Crystal; Symmetry; System; Method; Remark; Result
InCuSc₂; P4/mmm, #123; at 1 GPa; PET-OMAD-S (machine-learned potential); without LO-TO splitting; maximum zone-center phonon frequency (no LO-TO splitting) 232 cm^-1
In₄NSbAs₂; Pm, #6; -; r²SCAN; -; "density 5.929 g cm⁻³; mean distance to the closest neighbouring atom 2.436 Å; lattice parameter a 5.869 Å; unit-cell parameter b 4.183 Å; lattice parameter c 8.497 Å; conventional unit cell angle β 90.37 °"
InNb; P2₁/m, #11; -; GGA-PBEsol; -; mean atomic volume 19.1 Å³ per atom
Au₂MgSe₄; I4₁/a, #88; -; HSE; -; mean atomic volume 22.2 Å³ per atom
ordered Hf₀.₂₅Zr₀.₂₅Ti₀.₅N; Pmm2, #25; -; OFR2; -; ΔHf -1.87 eV/atom
CaSrNBr; P6₃mc, #186; -; r2SCAN+D4; -; mean atomic volume 22.2 Å³ per atom
GeSi₅; I4̄m2, #119; uniaxially strained by -1% along [110]; r²SCAN; -; "lattice parameter a 3.858 Å; lattice parameter c 16.45 Å; density 2.890 g cm⁻³; mean distance to the closest neighbouring atom 2.360 Å; shortest Ge–neighbor distance in the first coordination shell 2.387 Å; distance from germanium to the furthest atom in its first coordination sphere 2.387 Å"
ordered Ta₀.₅Nb₀.₅Ru₂Ni; I4/mmm, #139; -; HISS; -; average DOS within approximately ±0.2 eV of the Fermi level 0.444 states/eV per atom
Al₂Mo₃; P4/mbm, #127; -; r²SCAN; -; mean atomic volume 15.2 Å³ per atom
PtNiTa₁₀; C2/m, #12; -; HSE; doubtful: the cell and its end members may not have kept one structure; excess enthalpy over a mechanical mixture of Cmmm Ta₅Pt and Cmmm Ta₅Ni -5.431 meV atom⁻¹
Rh₂MgSrN₂; P4/mmm, #123; -; SG4; -; ΔHf -0.23 eV/atom
Ba₄P₂O; Cmce, #64; (001) biaxial strain, ε∥ = +1%, ε⊥ = 0; r²SCAN; doubtful; "average high-frequency dielectric constant 6.934; n_avg (long-wavelength limit, mean over directions) 2.633"
Pb₂CoI₆; C2/m, #12; -; HISS; -; computed energy gap 2.89 eV
ordered W₁.₅Mo₀.₅Ru; P4/mmm, #123; at the lattice parameters of Nb₃MoRu₂; GGA-PBEsol; -; "average DOS within approximately ±0.2 eV of the Fermi level 1.416 states/eV per atom; Drude plasma energy ħω_p averaged over directions 5.085 eV; bare in-plane plasma frequency ωp,ab 5.386 eV; c-axis unscreened plasma energy 4.420 eV; mean ρ0 × λ over crystal directions 7.483 10⁻¹⁶ Ω m²; ab-plane ρ × λ 6.452 10⁻¹⁶ Ω m²"
InAlPBi; P2221; on the lattice of InAlPSb; HSE; -; computed smallest valence-to-conduction band gap at the same k-point 0.345 eV
LiPtIn2; Fm-3m; -; GGA-PBEsol; -; "density 10.39 g cm⁻³; mean distance to the closest neighbouring atom 2.820 Å; lattice parameter a 6.511 Å; average In-site bond length (8 nearest neighbors) 2.820 Å"